Task: estimate the r²SCAN molecular dynamics result for the recoil ejection of H from the surface of HF-modified Si(100) (3.4 HF nm⁻² added to the bare p(2×2) buckled-dimer surface) (kick along the outward normal to the H atom, which has 1 H-Si bond to the surface and lies 0.08 Å below the highest atom, 1.18 nm² cell at 0 K, one trajectory after a recoil of 3.698 eV).
Answer: kinetic energy of H along the surface normal at t = 2.14 fs 2.58 eV, kinetic energy of H along the surface normal at t = 4.97 fs 1.14 eV, kinetic energy of H along the surface normal at t = 9.25 fs 0.49 eV and kinetic energy of H along the surface normal at t = 15.4 fs 0.23 eV

Task: estimate the r²SCAN+rVV10 result for a cluster of 2 titanium atoms on hydroxylated monoclinic HfO₂(1̄11) with 2.3 terminal OH per nm² and 2.3 bridging OH per nm² (lowest form found, including any reaction with the surface) (remark: this method missed its lab check; may include a change of the surface itself; it reacts with the surface, and a lower structure may well be missing).
Answer: −E_form per atom of the adsorbed cluster, relative to isolated adatoms (positive = stable) 0.59 eV

Q: What does HSE06 ΔSCF give for a Si atom (bonded to 1 H at 1.49 Å and 3 Si at 2.32 to 2.33 Å; bonded to the added H; 2.0 Å into the Si from the interface) at a Si vacancy with added H (charge -1; 3.0 Å into the Si from the interface) in a stack of model structure 3 for the SiO₂-on-Si(001) system (remark: atoms' shifts narrowly missed their lab check; one small model of the interface; atoms move off their sites; the frozen core made Si's shifts 12% too large in test molecules)?
A: The Si 2p core-level binding-energy shift ΔEB from the average peak position inside the pristine silicon is -0.51 eV.

Q: What does DD-r²SCAN give for Mn on Al's site in wurtzite AlN (P63mc) (net spin 4 μB at charge 0 and 5 μB at charge -1) (remark: such values missed their lab check)?
A: The relaxation energy in charge state 0, from the equilibrium geometry of charge state -1 is 0.83 eV, the Huang–Rhys factor in charge state 0, starting from the geometry of charge state -1 is 11, the ħω_eff, charge state q = 0, along the 0/-1 configuration coordinate is 66 meV, the relaxation energy in charge state -1, from the equilibrium geometry of charge state 0 is 0.90 eV, the Huang–Rhys factor in charge state -1, starting from the geometry of charge state 0 is 13 and the ħω_eff, charge state q = -1, along the 0/-1 configuration coordinate is 63 meV.